Simulation summary

compound & space group & system & method & remark & result \\
\hline
gas-phase dissociative ionization e⁻ + BMe2Ph → BMe2 + Ph⁺ + 2 e⁻ & - & - & ωB97M-V//ωB97X-D3(BJ) & not checked against measurements & thermochemical threshold energy at 0 K 13.12 eV \\
[Pb(C4H5O6)(H2O)4]⁺ in aqueous solution & - & roughly square pyramidal, singlet, ligand bound by 1 carboxyl O, protonated at alcohol O ×2 and carboxyl O; ligand, in any protonation state: L-tartrate & B3LYP-D4/C-PCM with no outer waters & - & O-H bond length of the most positive H 0.981 Å; zero-point energy 526.4 kJ/mol; coordination number of Pb 5 \\
Mg substituting for Sc at the Σ11 (113)[1-10] symmetric tilt grain boundary in L12 Al3Sc & - & 0.9 solute atoms per nm² & r2SCAN meta-GGA & not checked against measurements & segregation energy from the same sort of site in bulk Al3Sc (negative if bound) (most stable site) -0.67 eV \\
gas-phase ion-pair formation e⁻ + ScCl2(NMe2) → ScCl2⁻ + NMe2⁺ (rearranged) + e⁻ & - & - & B2GP-PLYP-D3(BJ)//ωB97X-D3(BJ) & not checked against measurements & thermochemical threshold energy at 0 K 8.22 eV \\
anionic H2PO4⁻ cleavage of the Sn-O bond of the Sn(CH3)(OH)2-OSn(OH)2CH3 cluster (tin-oxo resist model) in water & - & extra explicit waters: 3, etchant: 1 M, path: new group binds to the metal first & r2SCAN-D4/SMD//B3LYP-D4 & this method missed its lab check; includes the metal's uptake of water; the metal may hold too few waters; forms with a further bridge, which can be much lower, were left out & Gibbs energy of the first transition state relative to the separated reactants (Sn-O forms, 25 °C) -18.4 kJ/mol; Gibbs energy of the second intermediate relative to the separated reactants (with the bond whole and a new group other than water on the metal, 25 °C) -52.5 kJ/mol; Gibbs energy of the product complex relative to the separated reactants (25 °C) -34.4 kJ/mol \\
bare amorphous Al2O3 & - & surface Al atom (bonded to 3 O, and to N of the adsorbate; 0.2 Å below the adsorbate-free surface's top heavy atom) beside intact adsorbed aniline, coverage 0.90 per nm² & PBEsol ΔSCF on r2SCAN+rVV10 geometries & one small patch, and a learned potential made the glass; its calibration, in a metal, may not carry over & core-level Al 2p3/2 binding energy (from the vacuum level of the adsorbate-free surface, calibrated to one measured line) 79.18 eV \\
Br-terminated Si(100)-(2×1), one Br per dimer atom, after substituting F for 5.1 Br per nm² & - & removal of one surface atom as SiF(g), surface area of 1.18 nm² per cell & rev-vdW-DF2//r2SCAN+rVV10 & not checked against measurements; an upper bound & removal energy (at the easiest site found, with any ligands taken from the surface) 5.53 eV \\
NiAl(110) with 4.3 Br per nm² on its terrace & - & etch step *NiBr + *Br → NiBr2(g) (the Ni is an adatom, and takes Br from the terrace), 0.92 nm² cell & r2SCAN+rVV10 & a structure isn't fully relaxed & Ni-Br distance at the transition state (a bond that the reaction forms) 2.73 Å; Al-Br distance at the transition state (a bond that the reaction breaks) 3.20 Å; Ni-Br distance at the transition state (a bond that the reaction breaks) 3.00 Å; lower bound on the transition state's imaginary frequency 51 cm-1 \\
Si-N bond scission by aqueous H3PO4 in Si(NH2)2(OH)-NHSiH3 (a model cluster for Si3N4) & - & associative attack at 1 molar etchant, with 6 more water molecules included explicitly & ωB97M-V/C-PCM//B3LYP-D4 & this method missed its lab check & Gibbs energy of the third intermediate relative to the separated reactants (adduct, 25 °C) -21.9 kJ/mol; Gibbs energy of the fourth transition state relative to the separated reactants (H transfer, 25 °C) -21.3 kJ/mol; Gibbs energy of the fourth intermediate relative to the separated reactants (adduct, 25 °C) -28.2 kJ/mol; Gibbs energy of the fifth transition state relative to the separated reactants (2 H transfers, 25 °C) -13.6 kJ/mol; Gibbs energy of the fifth intermediate relative to the separated reactants (adduct, 25 °C) -56.6 kJ/mol; Gibbs energy of the sixth transition state relative to the separated reactants (Si-N breaks, 25 °C) -38.4 kJ/mol \\
reaction Ir(EtCp)(CO)2* + O* → Ir(EtCp)(CO)* + CO2* on Ir(111) precovered with 7.4 O per nm² & - & in-plane cell area 1.61 nm² & RPBE//rev-vdW-DF2 & - & activation barrier from the separately adsorbed reactants 1.91 eV \\
S-doped (11-22)[1-100] symmetric tilt GB in hcp Ru & - & substituted for the most compressed Ru atom, one solute atom per 0.95 nm² of grain boundary & r2SCAN meta-GGA & this method missed its lab check & segregation energy from a substitutional site in bulk Ru (negative if bound) -0.24 eV \\
ZrC (zirconium carbide) & No. 225 & manganese diffusing by the vacancy mechanism, substituting for C, as a complex with a vacant C site & r2SCAN meta-GGA & this method missed its lab check; a lower path may be missing & activation energy of diffusion at a fixed vacancy concentration 2.18 eV \\